Computed values

* amorphous In-Zn oxide (In:Zn = 2:1), O atom (neighbours Zn at 1.96 Å (which has 4 O), Zn at 1.97 Å (3 O), In at 2.19 Å (6 O), In at 2.41 Å (6 O); 3.52 Å from the defect) at an O vacancy (charge +1; the missing O was bonded to 1 In and 2 Zn; nearest metals Zn at 1.8 Å, In at 2.1 Å, Zn at 2.5 Å, In at 3.5 Å and In at 3.5 Å): LAK on r2SCAN geometries (remark: not checked against measurements; a learned potential made the glass; this form is never the stable one in HSE06) isotropic ¹⁷O hyperfine coupling -33.4 MHz, principal ¹⁷O hyperfine value (smallest in size) -24.0 MHz, principal ¹⁷O hyperfine value (middle in size) -24.1 MHz, principal ¹⁷O hyperfine value (largest in size) -52.1 MHz
* SiCl₄ on Ge(100)(2×1) with a single OH and a single H on each dimer, the OH groups aligned on one side of the row, intact molecule, surface coverage 0.78 nm^-2: r2SCAN+rVV10 (remark: at best metastable, as a reacted form is lower in r2SCAN+rVV10) deformation energy of the surface 0.63 eV, deformation energy of the adsorbate 2.67 eV, interaction energy of the deformed adsorbate and surface -3.81 eV, nonlocal dispersion term of the adsorption energy -0.43 eV, zero-point energy change on adsorption 0.02 eV, highest harmonic wavenumber of the adsorbate 708 cm-1
* OSG (SiCOH) with two methyl groups per three Si atoms (modeled as Si₂₇C₁₈O₄₅H₅₄), reaction Si-O + H2S → Si-SH + H-O of one molecule with one Si-O bond, breaking one 1.63 Å bond, chosen for its low saddle-point energy, between an attacked Si with 4 O ligands and a leaving O linking 2 Si at an angle of 126°: PBE0-D3(BJ) on r2SCAN+rVV10 geometries (remark: barely checked against measurements; the glass is a bond-switching model; probably about 0.2 eV too low, to judge by coupled cluster on molecules) transition-state energy (relative to the free gas and the empty glass) 1.42 eV, activation barrier (from the molecule's lowest state beside the bond) 1.79 eV
* Y-doped polar orthorhombic ZrO₂ (Pca2₁) with Y on 6.25% of cation sites and charge-compensating vacancies on 1.56% of O sites, coherently strained (111) film, +2% biaxial, disorder represented by one Zr₃₀Y₂O₆₃ quasirandom cell, single ferroelectric domain, 1-axis long, 3-axis parallel to the fluorite-referenced polarization: LDA (remark: not checked against measurements) piezoelectric constant e33 -1.34 C/m², piezoelectric constant e31 -1.16 C/m², piezoelectric constant e32 -1.66 C/m², piezoelectric constant e15 -0.15 C/m², piezoelectric constant e24 0.86 C/m²